Calculated properties

At the hybrid DFT (HSE06) level, interstitial Cl in amorphous Ga-Zn oxide (Ga:Zn = 2:1) (mean over sites) (remark: a learned potential made the glass; not checked against measurements; a lower hop is often missed; one hop doesn't show how mobile it is) shows a lowest energy barrier for one Cl jump between sites at charge state -1 of 1.30 eV.

At the DD-PBE0 level, an O vacancy holding one H in amorphous Sn-Zn oxide (Sn:Zn = 2:1) (mean over sites) (remark: a learned potential made the glass; not checked against measurements) shows a lowest barrier for a single H hop between metal atoms, charge state +1 of 1.93 eV.

At the DD-PBE0 level, H interstitial in amorphous In-Sn-O (In:Sn = 1:1) (averaged over sites) (remark: a learned potential made the glass; not checked against measurements; in r2SCAN it would probably ionise first at some sites; a larger cell would probably lower r2SCAN's barrier at some sites) shows a lowest barrier for a single H hop between metal atoms, charge state -1 of 0.82 eV.

At the DD-PBE0 level, oxygen vacancy in amorphous In–Si–O (In:Si = 14:1) (averaged over sites) (remark: a learned potential made the glass; not checked against measurements; only 6 of 24 sites gave a value; in r2SCAN it would probably ionise first at most sites; a larger cell would probably lower r2SCAN's barrier at most sites) shows a lowest single-hop barrier, charge 0, vacancy moving of 1.54 eV.

According to HISS, the Cl_O defect in a-In-Ga-Zn-O with a cation ratio of In:Ga:Zn = 5:1:6 (averaged over sites) (remark: a learned potential made the glass; not checked against measurements; a lower hop is often missed; one hop doesn't show how mobile it is; the sites that gave a value needn't be typical) has a lowest energy barrier for one Cl jump between sites at charge state +1 of 1.60 eV.

According to HISS, O interstitial in amorphous In-Ga-O (In:Ga = 1:2) (averaged over sites) (remark: a learned potential made the glass; not checked against measurements; it may sooner change its charge at most sites; a lower hop is often missed) has a lowest single-hop barrier (charge 0, the O-O bond passes to another pair of O) of 1.86 eV.

According to DD-PBE0, an interstitial N2 molecule in 3:1:2 amorphous In-Ga-Zn oxide (ratio In:Ga:Zn) (averaged over sites lining the voids) (remark: a learned potential made the glass; not checked against measurements; a lower hop is often missed; one hop doesn't show how mobile it is) has a lowest single-hop migration barrier of N2 in charge state 0 of 1.66 eV.